Calculated properties

1. cubic BaWF<sub>6</sub> (Fm-3m, No. 225), uniaxially strained by +1% along [001]: r²SCAN energy relative to the unstrained cell 0.827 meV/atom, uniaxial stress, positive in tension 1.014 GPa
2. rhombohedral ordered In<sub>0.6</sub>Al<sub>0.4</sub>As<sub>0.6</sub>Sb<sub>0.4</sub> (R3m, No. 160), -1.5% isotropic strain within the (10-10) plane: PBEsol+D3(BJ) computed band gap 0.00 eV
3. trigonal Ti<sub>2</sub>CN<sub>4</sub> (P-3m1, No. 164): GGA-PBEsol mean electron mass 1.17 electron masses
4. orthorhombic GaBNAs (Pmc2<sub>1</sub>, No. 26): PET-OMat-S (machine-learned potential) bulk modulus 129 GPa
5. Nb3W2Al (P4/mmm): GGA-PBEsol lowest optical phonon at the zone centre (negative if imaginary) 98.91 cm⁻¹, resistivity from phonons at 300 K (in the basal plane) 25.36 μΩ cm, resistivity from phonons at 300 K (along c) 27.78 μΩ cm, electron-phonon coupling constant λ 0.382, electrons' mean free path at 300 K 6.280 nm
6. tetragonal Ru<sub>2</sub>Pd<sub>4</sub>NiPtGe<sub>4</sub> (I-42m, No. 121): GGA-PBEsol bulk modulus 180 GPa
7. rhombohedral CsSr<sub>2</sub>O<sub>6</sub>I (R3, No. 146): BLYP+D3(BJ) computed band gap 1.39 eV
8. orthorhombic VNiSi (Imma, No. 74): GGA-PBEsol longitudinal speed of sound in a polycrystal 7.968 km/s, transverse speed of sound in a polycrystal 4.660 km/s, elastic Debye temperature 680.9 K
9. Y3CuO6 (P-1): r²SCAN lattice constant a 3.579 Å, lattice constant b 5.393 Å, lattice constant c 6.826 Å, density 5.502 g/cm³, mean distance to the nearest neighbour 2.029 Å
10. trigonal ordered In<sub>0.125</sub>Ga<sub>0.875</sub>Se<sub>0.75</sub>S<sub>0.25</sub> (P3m1, No. 156), at p = 2 GPa: r2SCAN+D3(BJ) volume 23.0 Å³ per atom
11. tetragonal V<sub>2</sub>In (I4/mmm, No. 139), -2% isotropic strain within the (001) plane: r2SCAN+SOC volume 15.5 Å³ per atom
12. trigonal ordered GaAs<sub>0.5</sub>Sb<sub>0.5</sub> (P3m1, No. 156): HSE06 computed band gap 0.00 eV [lab value: GaAs0.5Sb0.5 (alloy, F-43m): band gap = 0.81 eV]